Calculated properties

compound	space group	case	theory	remark	change in volume [%]
ordered Mg0.5Zn0.5O	R3m, #160	at 4 GPa	r2SCAN	-	-2.674
VNbO5	P4/nmm, #129	at 3 GPa	HSE06	-	-3.581
ordered PbS0.25Se0.5Te0.25	R3m, #160	at 4 GPa	HSE06	-	-6.682
ordered Mg0.5Hg0.5Te	I-42d, #122	at 3 GPa	r2SCAN	-	-6.473
ordered Cd0.375Hg0.25Zn0.375S	P3m1, #156	at 3 GPa	HSE06	-	-4.255
Rh5Mg	R32, #155	at 6 GPa	r2SCAN	-	-2.495
GeSb2Se4	R-3m, #166	at 1 GPa	r²SCAN+rVV10	-	-2.393
ordered Sc0.25In0.25Al0.5N	P-4m2, #115	at 2.5 GPa	r2SCAN	-	-1.386
ordered Sn0.4Ge0.6S0.4Se0.6	R3m, #160	at 1 GPa	r2SCAN	-	-3.748
Pt3Ir5	P4/mmm, #123	at 5 GPa	r2SCAN	-	-1.451
ordered MgS0.5Se0.5	R-3m, #166	at 10 GPa	r2SCAN	-	-10.32
HfZr2PbO8	I-42m	at 7.5 GPa	r2SCAN	-	-3.709
Ag2CuSr3As3	R32, #155	at 6 GPa	r2SCAN	-	-8.506
Ga4NAs2Sb	I-42m, #121	at 1 GPa	HSE06	-	-1.144
MgNaAsO4	I-4, #82	at 10 GPa	r2SCAN	-	-15.96
Mo2Cr3Fe	R-3m	at 8 GPa	r2SCAN	-	-2.650
RuPbTeO6	P312, #149	at 10 GPa	HSE06	-	-8.581
wurtsalt ZnZrN2	P3m1	at 2.5 GPa	r2SCAN	-	-1.243
Ruddlesden-Popper Ba2ZrO4	I4/mmm	at 9 GPa	r2SCAN	-	-6.351
Ta2CoAl3	R-3m	at 2.5 GPa	r2SCAN	-	-1.296
AgBa2NaBr6	R3, #146	at 2 GPa	r2SCAN	-	-12.91
SnPb3O6	R-3, #148	at 3 GPa	HSE06	-	-2.356
CdRb2F2Cl2	I4/mmm, #139	at 1.5 GPa	r2SCAN	-	-4.388
ordered In0.6Al0.4As	R3m, #160	at 1 GPa	HSE06	-	-1.497
Al8NP7	P-4m2, #115	at 1.5 GPa	r2SCAN	-	-1.464
Ge2Si3C2	R3m	at 4 GPa	r2SCAN	-	-3.169
ScTe	P63/mmc	at 4.5 GPa	r2SCAN	-	-5.679
Ag3Sc2	I4/mmm, #139	at 10 GPa	r2SCAN	-	-8.364
ZrBaN2	P4/nmm, #129	at 4 GPa	r2SCAN	-	-3.440
SiF4	I-43m, #217	at 4 GPa	r²SCAN+D3(BJ)	doubtful	-17.08
ordered Ga0.5Al0.5P	R3m, #160	at 4.5 GPa	r2SCAN	-	-4.458
ZnSiAs2	R3m, #160	at 6 GPa	r2SCAN	-	-6.987